{"compound": "LuSbAs", "space_group": "C2", "system": "-1.5% uniaxial strain along [010]", "method": "RPBE", "density of states within about 0.4 eV of the Fermi level [states/eV per atom]": 0.252}
{"compound": "La2Y2Sc2O9", "space_group": "P3m1", "system": "on the lattice of La2Y2Lu2O9", "method": "LDA", "electron effective mass [m_e]": 1.53}
{"compound": "ScCu2PS2", "space_group": "I4/mmm", "method": "MACE-MPA-0 (machine-learned potential)", "shear modulus (Hill average) [GPa]": 18.48, "Young's modulus (Hill average) [GPa]": 51.15, "elastic constant C11 [GPa]": 112.0, "elastic constant C12 [GPa]": 48.69, "elastic constant C13 [GPa]": 47.40, "elastic constant C33 [GPa]": 159.1}
{"compound": "HfWTe4", "space_group": "P2/m", "method": "r2SCAN", "remark": "doubtful: it includes the strain energy of another functional's geometry", "formation energy [eV/atom]": -0.36}
{"compound": "Ga3Al3N5As", "space_group": "Cm", "system": "+1% biaxial strain in the (001) plane", "method": "MACE-MPA-0 (machine-learned potential)", "volume [Å³/atom]": 12.9}
{"compound": "Hf2TaNbN4", "space_group": "P-6m2", "system": "P-6m2 order with 20% unlike pairs", "method": "PET-MAD-S 1.6 (machine-learned potential)", "volume [Å³/atom]": 11.0}
{"compound": "LiScO2", "space_group": "P41212", "method": "PBEsol", "hole mass (harmonic mean over directions) [m_e]": 4.597, "shear modulus (Hill average) [GPa]": 19.99, "Young's modulus (Hill average) [GPa]": 54.71, "elastic constant C11 [GPa]": 74.32, "elastic constant C12 [GPa]": 66.81}
{"compound": "cubic SiP2", "method": "PBEsol", "formation energy [eV/atom]": -0.21}
{"compound": "Hf3Zr4C2N5", "space_group": "I4mm", "method": "PET-MAD-S 1.6 (machine-learned potential)", "bulk modulus [GPa]": 211}
{"compound": "LuF3", "space_group": "P-3c1", "system": "+3.6% uniaxial strain along [0001], other dimensions held", "method": "PBEsol", "calculated smallest direct gap [eV]": 7.659}
{"compound": "LuNbO4", "space_group": "P-4m2", "system": "at 2.5 GPa", "method": "PBE", "volume [Å³/atom]": 11.3}
{"compound": "WMo5N6", "space_group": "C2/m", "system": "+2.25% shear strain between [100] and [001]", "method": "PBE", "mean distance to the nearest neighbour [Å]": 2.158, "shortest distance from Mo to its first shell of neighbours [Å]": 2.150, "longest distance from Mo to its first shell of neighbours [Å]": 2.213}